Calculations on a copper-on-lanthanum substitution (CuLa) in A-La$_2$O$_3$ (charge +2, spin 1, about C1 symmetry, nucleus: La with 7 O at 2.33 to 2.78 Å, 2.78 Å from the atom with the most spin, mean of 2 alike) with PBEsol on HSE06 geometries (remark: a lower, rearranged state exists; the isotropic part lacks core polarization) yield an isotropic hyperfine constant a$_{iso}$ of ¹³⁹La of -5.77 MHz and a ¹³⁹La dipolar hyperfine term A$_{dip}$ (A∥ = A$_{iso}$ + 2A_dip) of -0.48 MHz.